Formula; Symmetry; System; Method; Remark; Result
monoclinic intermetallic Au4Cu5Zn; #12; (100)-oriented surface, 13.4 Å thick layer; HSEsol; doubtful: it includes the strain energy of another functional's geometry; surface energy 1.39 J/m2
rhombohedral intermetallic BaCu2Al; #166; (11-20)-oriented surface, 12.8 Å thick layer; r2SCAN; -; "mean distance to the nearest neighbour 2.639 Å; distance between the film's outermost nuclei 11.81 Å; shortest distance between two atoms 2.421 Å"
cubic Pd6Ag2B (palladium silver boride); #225; -; PET-OMat-S (machine-learned potential); -; bulk modulus 141 GPa
tetragonal intermetallic Cu2Al; #141; (001)-oriented surface, 5.6 Å thick layer; HISS; doubtful: it includes the strain energy of another functional's geometry; surface energy 1.57 J/m2
PbSe2; I4/mcm; Sn substituting for Se, 6.25% Sn; HSE06; -; computed gap between filled and empty levels 0.000 eV
intermetallic Co2PtNi2; -; (001)-oriented slab, ~8 Å slab cut parallel to {110} of the tetragonal parent structure, with Mn occupying the outermost Co sites; r2SCAN; -; work function 3.54 eV
tetragonal Pd4S (palladium sulfide); #114; -; PBEsol; -; "density of states within about 0.4 eV of the Fermi level 0.593 states/eV per atom; shear modulus (Hill average) 47.93 GPa; Young's modulus (Hill average) 132.1 GPa; elastic constant C11 265.6 GPa; elastic constant C12 133.1 GPa; elastic constant C13 147.9 GPa"
orthorhombic CaAg2GeS4; #23; -; r2SCAN; -; electron effective mass 0.27 m_e
monoclinic Ag2HgSiOTe2Se; #8; -; PBEsol; -; formation energy -0.35 eV/atom
orthorhombic V2WSi6 (vanadium tungsten silicide); #21; -; vdW-DF2; -; density of states within about 0.4 eV of the Fermi level 0.411 states/eV per atom
monoclinic MgMoF5 (magnesium molybdenum fluoride); #15; neutral magnesium-on-molybdenum antisite (Mg(Mo)), supercell size: 28 atoms; r2SCAN; not the ground state; "net spin moment of the cell 8 μB; largest spin moment on one atom 1.927 μB"
Mn4RhCo3; I4/mmm; (100) surface, 6.1 Å film; r2SCAN; -; magnetic moment 2.65 μB/atom
trigonal MgCd2Se2Te; #156; (11-20)-oriented surface, 4.4 Å thick layer; r2SCAN; -; surface energy 0.30 J/m2
rhombohedral Ag3NO3Se; #161; germanium at the oxygen position (Ge(O)), 1 out of 12; DD-r2SCANH; -; "computed widest gap near the Fermi level 1.851 eV; computed gap between filled and empty levels 1.851 eV"
orthorhombic BaH2TeO2F4; #31; -; HSE06; -; formation energy -2.18 eV/atom
monoclinic CdSbSe2I; #12; -; HSE06; -; "computed widest gap near the Fermi level 1.748 eV; computed gap between filled and empty levels 1.748 eV"
Hf3Ti2S10 (hafnium titanium sulfide); -; selenium at the sulfur position (Se(S)) (site 3 of 5) in a sheet, 1 out of 20; HSE06; -; electron affinity 5.31 eV
triclinic intermetallic Ca3LaPt8; #1; neutral vacant platinum site (Va(Pt)) (site 4 of 4), supercell size: 36 atoms; r2SCAN; -; "mean outward shift of the defect site's first shell of neighbours -0.008 Å; largest shift of a host atom 0.069 Å"
rhombohedral Bi2S3 (bismuth sulfide); #167; (0001)-oriented surface, 12.4 Å thick layer; PBEsol+D3(BJ); doubtful: it includes the strain energy of another functional's geometry; surface energy 0.60 J/m2
cubic CrFeSi (chromium iron silicide); #216; bismuth at the silicon position (Bi(Si)), 1 out of 16; PBEsol; doubtful: the moment doesn't fit the electron count, so bands are partly filled on this k-mesh; "net spin moment of the cell 0.772 μB; largest spin moment on one atom 0.080 μB"
hexagonal intermetallic Mg4IrPtIn2; #187; -; r2SCAN+SOC; -; density of states within about 0.2 eV of the Fermi level 0.494 states/eV per atom
cubic Fe13Ge3 (iron germanide); #221; zinc at the germanium position (Zn(Ge)), 1 out of 6; r2SCAN; -; substitution energy 0.20 eV
cubic intermetallic TiRuRhAl; #216; (110)-oriented surface, 4.3 Å thick layer; r2SCAN+rVV10; -; computed band gap 0.00 eV
monoclinic AgGaTe2 (silver gallium telluride); #14; (010)-oriented surface, 8.2 Å thick layer; LDA; doubtful: it includes the strain energy of another functional's geometry; surface energy 0.35 J/m2
tetragonal Sc4CS3; #139; (100)-oriented surface, 12.6 Å thick layer; HISS; -; computed band gap 0.00 eV
tetragonal MnRh2S4 (manganese rhodium sulfide); #141; palladium at the rhodium position (Pd(Rh)), 1 out of 8; LDA; doubtful; "net spin moment of the cell 0.001 μB; largest spin moment on one atom 3.917 μB"
rhombohedral ZnHfN2 (zinc hafnium nitride); #166; -; vdW-DF3-opt1; -; hole mass (harmonic mean over directions) 0.497 m_e
PdAuSn6Sb2 (palladium gold tin antimonide); -; (100)-oriented slab, with a thickness of about 12 Å, orientation given in the ordered crystal's own axes; PBEsol; -; density of states within about 0.2 eV of the Fermi level 0.420 states/eV per atom
InGa3TeSe2S; Pm; -; r2SCAN+D3(BJ); -; "hole mass (harmonic mean over directions) 0.312 m_e; shear modulus (Hill average) 15.15 GPa; Young's modulus (Hill average) 38.68 GPa; energy of mixing from In4TeSe2S and Ga4TeSe2S in the Pm structure 29.75 meV/atom; Poisson's ratio (Hill average) 0.276"
monoclinic intermetallic RhRu6; #12; -; PBEsol; -; density of states within about 0.4 eV of the Fermi level 1.046 states/eV per atom
trigonal intermetallic Ba6NiAu; #163; -; MACE-MPA-0 (machine-learned potential); without LO-TO splitting; highest zone-center phonon 105 cm-1
orthorhombic intermetallic HfPdGa2; #62; -; PBEsol; -; "shear modulus (Hill average) 73.03 GPa; Young's modulus (Hill average) 187.2 GPa; Poisson's ratio (Hill average) 0.282; longitudinal speed of sound in a polycrystal 4.688 km/s; transverse speed of sound in a polycrystal 2.584 km/s; elastic Debye temperature 339.5 K"